Calculated properties

* amorphous Si–Al–O–N (26.9 at.% Si, 11.5 at.% Al, 42.5 at.% O and 19.1 at.% N): r²SCAN+rVV10 (remark: a learned potential made the glass) high-frequency dielectric constant 2.94, static dielectric constant κ 6.57